Simulation summary

At the r2SCAN on r2SCAN+rVV10 geometries level, a surface O atom (bonded to 2 La, and to Ta of the adsorbate; 0.2 Å below the adsorbate-free surface's top heavy atom) beside the adsorbed product of the step O-Ta(NtBu)(NEt2)2* + H2O → O-Ta(NtBu)(NEt2)(OH)* + HNEt2 (earlier: Ta(NtBu)(NEt2)3 binds at O-H and loses NEt2 as HNEt2) on hydroxylated hexagonal La2O3(0001), with 10.0 OH per nm² (coverage 0.83 per nm²) (remark: one of several forms of this termination; the surface is metastable, as it has a lower form; the product may have lower forms; a little less sure, as it converged slowly) shows a Bader charge of O (with the core hole, counting its charge) of -0.78 e.

According to r²SCAN, Na on Sn's site next to Y on Sn's site in alpha-SnO in P4/nmm (charge 0, atom: O with 2 Sn at 2.15 to 2.16 Å, 1 Y at 2.16 Å and 1 Na at 2.34 Å, 2.2 Å from the defect) has a Bader charge of O (ground state) of -1.36 e and a change in the Bader charge of O (from the perfect crystal) of -0.04 e.

According to r²SCAN, the Ca(Ga)-H(i) complex in beta-gallium oxide (charge 0, on the Ga site with 6 O at 1.94 to 2.07 Å, atom: O with 2 Ga at 1.79 to 1.80 Å and 1 Ca at 2.15 Å, 2.2 Å from the defect) has a Bader charge of O (ground state) of -1.33 e and a change in the Bader charge of O (from the perfect crystal) of -0.03 e.

At the r²SCAN level, Y on Hf's site next to Y on Zr's site in HfZrO4 in Pc (polar orthorhombic phase, Hf and Zr in alternate (001) planes, charge 0, atom: O with 1 Hf at 2.01 Å, 1 Zr at 2.19 Å and 2 Y at 2.19 to 2.29 Å, 2.2 Å from the defect) shows a Bader charge of O (ground state) of -1.34 e and a change in the Bader charge of O (from the perfect crystal) of 0.00 e.

According to r2SCAN on r2SCAN+rVV10 geometries, a surface O atom (bonded to Si, and to Si of the adsorbate; 0.1 Å above the adsorbate-free surface's top heavy atom) beside the adsorbed product of the step O-SiH2(NEt2)* + O3 → O-SiH(NEt2)(OOOH)* (earlier: SiH2(NEt2)2 binds at O-H and loses NEt2 as HNEt2) on hydroxylated α-cristobalite SiO2(101) (single silanols, 4.9 OH/nm²) (coverage 0.61 per nm²) (remark: the product may have lower forms) has a Bader charge of O (ground state) of -1.62 e and a Bader charge of O (with the core hole, counting its charge) of -0.90 e.

According to r²SCAN, the Ba(Hf)-H(i) complex in baddeleyite-type hafnium oxide (charge -3, on the O site with 3 Hf at 2.04 to 2.14 Å) has a Bader charge of O (one atom 1.3 Å from the defect's centre) of -1.28 e, a Bader charge of Hf (one atom 2.1 Å from the defect's centre) of 2.56 e, a Bader charge of Hf (one atom 2.4 Å from the defect's centre) of 2.61 e, a Bader charge of O (one atom 2.7 Å from the defect's centre) of -1.28 e, a Bader charge of O (one atom 2.8 Å from the defect's centre) of -1.30 e and a Bader charge of O (mean over 2 atoms 2.9 Å from the defect's centre) of -1.36 e.

According to r2SCAN on r2SCAN+rVV10 geometries, a surface O atom (bonded to H and Zr, and to Mo of the adsorbate; 0.2 Å above the adsorbate-free surface's top heavy atom) beside intact adsorbed MoOCl4 on hydroxylated m-ZrO2(-111) slab with 4.5 bridge-bonded OH per nm² of surface (coverage 0.75 per nm²) (remark: a bond of the surface opens) has a Bader charge of O (ground state) of -1.23 e and a Bader charge of O (with the core hole, counting its charge) of -0.82 e.

At the r2SCAN on r2SCAN+rVV10 geometries level, a surface O atom (bonded to Al, and to W of the adsorbate; 0.8 Å above the adsorbate-free surface's top heavy atom) beside intact adsorbed WOCl4 on bare α-Al2O3(0001) (coverage 0.73 per nm²) (remark: partly dissociated, with a bond stretched by over 18%; at best metastable, as a reacted form is lower; a bond of the surface opens; less sure, as electrons probably drifted into a level that the hole pulls down) shows a Bader charge of O (with the core hole, counting its charge) of -0.76 e.

At the r²SCAN level, an O atom (bonded to 3 Al at 1.74 to 1.79 Å; 4.7 Å into the amorphous Al2O3 from the electrode's outer plane) in a stack of TaN(001)/a-Al2O3/TaN(001) MIM structure (remark: one small model of the interface; the stack has a lower, rebuilt form) shows a Bader charge of O (ground state) of -1.73 e and a gain of electrons on the atom with a core hole (in the bands within about 1 eV of the Fermi level) of 0.00.

At the r2SCAN on r2SCAN+rVV10 geometries level, an O atom (bonded to H and O; donating an H bond to N) of intact adsorbed H2O2 on clean (0001) surface of β-Si3N4 (coverage 0.67 per nm²) (remark: the surface is metastable, as it has a lower form; at best metastable, as a reacted form is lower) shows a Bader charge of O (ground state) of -0.54 e.

At the r2SCAN on r2SCAN+rVV10 geometries level, a surface O atom (bonded to 3 In, and to In of the adsorbate; 0.4 Å below the adsorbate-free surface's top heavy atom) beside the adsorbed product of the step O-InMe2* + O3 → O-InMe(CH2-OOOH)* (earlier: InMe3 binds at O-H and loses Me as CH4) on hydroxylated bixbyite In2O3(111), with 3.4 bridging OH per nm² (coverage 0.56 per nm²) (remark: the product may have lower forms) shows a Bader charge of O (ground state) of -1.29 e and a Bader charge of O (with the core hole, counting its charge) of -0.82 e.

According to r²SCAN, the V(Ge)-V(O) complex in α-quartz germanium dioxide (charge -2, atom: O with 1 Ge at 1.68 Å, 2.0 Å from the defect) has a Bader charge of O (ground state) of -1.21 e and a change in the Bader charge of O (from the perfect crystal) of 0.05 e.

At the r2SCAN on r2SCAN+rVV10 geometries level, an O atom (bonded to 2 O) of intact adsorbed O3 on adsorbate-free Co (0001) facet (coverage 1.19 per nm²) (remark: at best metastable, as a reacted form is lower) shows a Bader charge of O (ground state) of 0.02 e, a Bader charge of O (with the core hole, counting its charge) of -0.02 e, a local spin moment of O (ground state) of 0.12 μB, a local spin moment of O (with the core hole) of -0.02 μB and an adsorbate's gain of Bader electrons with the core hole (which overstates the charge transfer) of 0.89.

At the r2SCAN on r2SCAN+rVV10 geometries level, an O atom (in O2; bonded to O, and to 2 Pt of the surface) of reacted O3 (split into O2 (on Pt) and O (on Pt)) on adsorbate-free Pt (111) facet (coverage 0.94 per nm²) (remark: other products may be lower) shows a Bader charge of O (ground state) of -0.35 e, a Bader charge of O (with the core hole, counting its charge) of -0.31 e and an adsorbate's gain of Bader electrons with the core hole (which overstates the charge transfer) of 0.89.

At the r2SCAN on r2SCAN+rVV10 geometries level, a surface O atom (bonded to Ge, and to Ta of the adsorbate; level with the adsorbate-free surface's top heavy atom) beside the adsorbed product of the step O-H* + Ta(NMe2)5 → O-Ta(NMe2)4* + HNMe2 on Ge(100)-(2×1), with one OH and one H on each dimer, and every OH on the same side of the row (coverage 0.78 per nm²) (remark: the product may have lower forms) shows a Bader charge of O (ground state) of -1.25 e and a Bader charge of O (with the core hole, counting its charge) of -0.78 e.

At the r²SCAN level, an added O atom (bonded to 4 Ta at 2.02 to 2.12 Å; 3.4 Å into the electrode from the electrode's outer plane) at interstitial O (3.4 Å into the electrode from the electrode's outer plane) in a stack of monoclinic HfO2(001) slab confined between the (001) faces of two TaN electrodes (remark: one small model of the interface; the stack has a lower, rebuilt form; includes a wider rearrangement of the stack) shows a Bader charge of O (ground state) of -1.29 e.